First-principles data

orthorhombic Nb₅Mo in #65, (010) surface plane, 6.8 Å thick layer
functional: SG4
calculated band gap Eg: 0.0 eV

triclinic Hg₅ZnSeTe₅ in #1, neutral Zn interstitial, 36-atom cell, chemical potentials of the pure elements
functional: HSE06
remark: doubtful: it includes the strain energy of another functional's geometry
E_form: 1.6 eV

orthorhombic Ba₂GaSi₃ in #69
functional: r²SCAN+SOC
density of states N(E) averaged over approximately EF ± 0.4 eV: 0.453 states/eV per atom

cubic TiAuAl in #216
functional: HISS
volume per atom: 18 Å^3/atom

rhombohedral NbV₃Te₈ in #166, two-dimensional (2D) nanosheet, thickness 1 layer
functional: BEEF-vdW
magnetic moment per atom: 0.3 μB per atom

cubic Mn₃Ir in #221
functional: LDA
remark: doubtful
magnetic moment per atom: 0.0 μB per atom

tetragonal FeIr₄Al₃ in #123, neutral vacancy on the Al sublattice (site 3 of 3), 32-atom cell, chemical potentials of the pure elements
functional: PBEsol
E_form: 2.5 eV

orthorhombic La₅Pt₂Sn in #69, neutral vacancy on the La sublattice (site 1 of 3), 32-site supercell
functional: HSE06
density of states N(E) averaged over approximately EF ± 0.4 eV: 0.791 states/eV per atom

monoclinic Mg₅Au₆Ga in #12, neutral antisite Ga on the Mg sublattice (next to 8 Au, 2 Ga and 4 Mg), 24-site supercell
functional: PBEsol
remark: doubtful
density of states N(E) averaged over approximately EF ± 0.4 eV: 0.329 states/eV per atom

rhombohedral SrAg₂Zn in #160
functional: PBEsol
bulk modulus B0: 46 GPa

Ti₃ZnC₂ MAX phase, neutral vacancy on the Zn sublattice, 48-site supercell
functional: PBEsol
density of states N(E) averaged over approximately EF ± 0.4 eV: 0.523 states/eV per atom

orthorhombic LaAg₄ in #63
functional: r2SCAN
formation energy: -0.1 eV atom⁻¹

orthorhombic Zr₂Zn₃In₃ in #47, substitutional Hf on the Zr site, sublattice concentration 1/8
functional: HISS
density of states N(E) averaged over approximately EF ± 0.4 eV: 0.228 states/eV per atom

2H-stannic sulfide in #164, substitutional Te on the Sn site, sublattice concentration 1/9
functional: GW (G0W0@r²SCAN)
calculated largest Eg near the Fermi energy: 1.848 eV
calculated electronic gap between occupied and empty levels: 1.848 eV
lab value: undoped SnS2 (hexagonal, P-3m1): band gap = 2.3 eV

BaLaTe2 in R-3m, P substituting for Te, 1 in 14
functional: r2SCAN
energy of substitution: 0.4 eV

hexagonal MoCo₆Al in #187
functional: PBEsol+DMFT
largest local d moment surviving at long times in the paramagnet: 0.351 Bohr magnetons
largest instantaneous d-electron local moment: 1.771 Bohr magnetons

triclinic Ga₆AlAs₅Sb₂ in #1, substitutional Si on the Sb site (next to 3 Al and 1 Ga), sublattice concentration 1/6
functional: PET-OMAD-S (machine-learned potential)
energy of substitution: 0.6 eV

rhombohedral VMo₄ in #166
functional: r2SCAN
lattice constant a: 4.405 Å
unit-cell parameter c: 13.50 Å
ρ: 9.544 g/cc
average nearest-neighbour interatomic distance: 2.684 Å
smallest interatomic separation: 2.681 Å

monoclinic BaLaAuTe₃ in #11
functional: PBEsol
lattice constant a: 9.310 Å
b: 4.514 Å
unit-cell parameter c: 9.992 Å

Ti4C2SSe in P-6m2, As substituting for S, 1 in 4
functional: HSE06
density of states N(E) averaged over approximately EF ± 0.4 eV: 0.211 states/eV per atom

tetragonal BaPtPdIn₂ in #129
functional: r2SCAN
volume per atom: 25 Å^3/atom

Nb₂AgF₁₂, substitutional O on the F site (site 3 of 6) in a sheet, sublattice concentration 1/24
functional: PBEsol
remark: doubtful
E_vac − EF: 8.2 eV

tetragonal BiSeO in #139
functional: BLYP
calculated largest Eg near the Fermi energy: 0.396 eV
calculated electronic gap between occupied and empty levels: 0.396 eV

tetragonal LaCoBN in #129, (100) surface plane, 16.6 Å thick layer
functional: PBEsol
surface formation energy: 2.0 J m⁻²

VIn15 in Fmm2, middle pair
functional: N12
density of states N(E) averaged over approximately EF ± 0.4 eV: 0.575 states/eV per atom
spin polarisation of the electronic states near the Fermi level: 11.04 %
M_tot per cell: 4.818 Bohr magnetons
largest local magnetic moment (spin contribution): 2.082 Bohr magnetons

tetragonal Hf₂Zr₂Pt₃Au in #107
functional: PET-OMat-S (machine-learned potential)
volume per atom: 19 Å^3/atom

La9Ga4 in I4/m, (001) surface, 7.6 Å film
functional: PBEsol
density of states N(E) averaged over approximately EF ± 0.2 eV: 1.317 states/eV per atom

monoclinic In₆GaP₄As₃ in #8, neutral vacancy on the As sublattice (next to 1 Ga and 3 In), 42-site supercell
functional: HISS
remark: doubtful: the moment doesn't fit the electron count, so bands are partly filled on this k-mesh
calculated largest Eg near the Fermi energy: 0.578 eV
calculated electronic gap between occupied and empty levels: 0.000 eV
M_tot per cell: 0.511 Bohr magnetons
largest local magnetic moment (spin contribution): 0.078 Bohr magnetons

tetragonal TaRhNiZn in #119, (100) surface plane, 5.8 Å thick layer
functional: r2SCAN
average nearest-neighbour interatomic distance: 2.565 Å
film thickness t from the outermost nuclear positions: 4.189 Å
smallest interatomic separation: 2.476 Å

rhombohedral CdZn₆S₇ in #160, substitutional I on the S site (site 4 of 7), sublattice concentration 1/21
functional: r2SCAN
energy of substitution: 2.9 eV

orthorhombic Ni₂SnAs in #59
functional: r2SCAN
volume per atom: 15 Å^3/atom

orthorhombic Sr₂Pt₃GaSi₄ in #21, substitutional Ge on the Si site (site 1 of 3), sublattice concentration 1/12
functional: r²SCAN-L
density of states N(E) averaged over approximately EF ± 0.4 eV: 0.374 states/eV per atom